First-principles data

AM05 predicts that LaZn2GeC (Cmcm) has a volume per atom of 17.1 Å^3/atom.
DFT-HSE06 predicts that monoclinic Ag2AsCs2PRb2 (Pm, monoclinic) has a volume per atom of 34.8 Å^3/atom.
r2SCAN+D3(BJ) predicts that monoclinic HfS2Se2Zr (Cm, monoclinic) has a volume per atom of 24.0 Å^3/atom.
DFT-r2SCAN predicts that tetragonal Hf5W4 (I4/mmm, tetragonal) has a volume per atom of 19.0 Å^3/atom.
PET-OMat-S (machine-learned potential) gives tetragonal AuPdTi2Zr2 (I-4m2, tetragonal) a volume per atom of 18.9 Å^3/atom.
DFT-r2SCAN gives tetragonal Cu2GaIn (P4/mmm, tetragonal) a volume per atom of 15.3 Å^3/atom.
SevenNet-l3i5 (machine-learned potential) gives Mo3RuCN (C2) a volume per atom of 12.3 Å^3/atom.
SevenNet-0+D3(BJ) (machine-learned potential) predicts that Mg2Hg8SeS7Te2 (C2) has a volume per atom of 27.2 Å^3/atom.
optPBE-vdW predicts that orthorhombic CoNiTiW (Pmmm, orthorhombic) has a volume per atom of 13.2 Å^3/atom.
DFT-PBEsol predicts that monoclinic O12Se3W (C2, monoclinic) has a volume per atom of 9.8 Å^3/atom.
DFT-HSE06 gives triclinic AlFe3InSi3 (P-1, triclinic) a volume per atom of 12.6 Å^3/atom.
DFT-r2SCAN predicts that monoclinic Ba4I4Te (C2/m, monoclinic) has a volume per atom of 46.8 Å^3/atom.
MACE-MPA-0 (machine-learned potential) gives monoclinic MgO6Zn5 (C2/m, monoclinic) a volume per atom of 10.1 Å^3/atom.
DFT-PBEsol gives Pd4Te (Fdd2) a volume per atom of 16.0 Å^3/atom.
DFT-PBEsol gives tetragonal Ag2Au2Ti7Zr (I4mm, tetragonal) a volume per atom of 17.1 Å^3/atom.
DFT-r2SCAN gives TiNbMoAl2 (P-1) a volume per atom of 16.1 Å^3/atom.